Simulation summary

In-Ga-Zn oxide (amorphous, 1:3:6 metal atomic ratio), O atom (neighbours Ga at 1.78 Å (which has 3 O), Zn at 1.90 Å (4 O), Zn at 1.97 Å (5 O); 2.91 Å from the defect) at an O vacancy (charge +1; the missing O was bonded to 1 Ga and 3 Zn; nearest metals Ga at 1.8 Å, Zn at 1.9 Å, Zn at 2.1 Å, Zn at 2.6 Å and Zn at 3.3 Å)
functional: LAK on r2SCAN geometries
remark: a learned potential made the glass; this form is never the stable one in HSE06
local s spin magnetization inside the PAW sphere: 0.005 electrons
atomic p spin population (PAW sphere): 0.078 electrons

amorphous InGaZnO₄ quenched at 3 K/ps, In atom (neighbours O at 2.08, 2.14, 2.21 and 2.29 Å; nearest metal Zn at 2.81 Å; 1.78 Å from the defect) with the most spin in its sphere at an O vacancy (charge +1; the missing O was bonded to 1 In, 1 Ga and 1 Zn; nearest metals In at 1.8 Å, Ga at 2.2 Å, Zn at 2.2 Å, Zn at 2.8 Å and Ga at 3.0 Å)
functional: r2SCAN meta-GGA
remark: a learned potential made the glass; it may ionize in a larger cell; this form is never the stable one in HSE06
local s spin magnetization inside the PAW sphere: 0.095 electrons
atomic p spin population (PAW sphere): 0.040 electrons
d-projected spin population within the atomic PAW sphere: 0.007 electrons

Ga-Zn-O in the amorphous phase (Ga:Zn at. ratio 1:5), Ga atom (neighbours O at 1.80, 1.83 and 1.89 Å; nearest metal Ga at 2.67 Å; 1.67 Å from the defect) with the most spin in its sphere at an O vacancy (charge +1; the missing O was bonded to 2 Ga and 1 Zn; nearest metals Ga at 1.4 Å, Ga at 1.7 Å, Zn at 2.6 Å, Zn at 3.1 Å and Zn at 3.2 Å)
functional: HSE06 on r2SCAN geometries
remark: a learned potential made the glass; the structure isn't a minimum in HSE06; this form is never the stable one in HSE06
local s spin magnetization inside the PAW sphere: 0.047 electrons
atomic p spin population (PAW sphere): 0.097 electrons
d-projected spin population within the atomic PAW sphere: 0.016 electrons

Ga-Zn-O in the amorphous phase (Ga:Zn at. ratio 5:1), Ga atom (neighbours O at 1.82, 1.85, 1.87 and 1.87 Å; nearest metal Ga at 3.02 Å; 4.5 Å from the defect) at an O vacancy holding one H (charge 0; as H on metal; the missing O was bonded to 2 Ga and 1 Zn; nearest metals Ga at 1.8 Å, Zn at 2.0 Å, Ga at 2.2 Å, Ga at 2.6 Å and Ga at 2.8 Å)
functional: HSE06 on r2SCAN geometries
remark: a learned potential made the glass; this form is never the stable one in HSE06
local s spin magnetization inside the PAW sphere: 0.004 electrons
atomic p spin population (PAW sphere): 0.003 electrons
d-projected spin population within the atomic PAW sphere: 0.001 electrons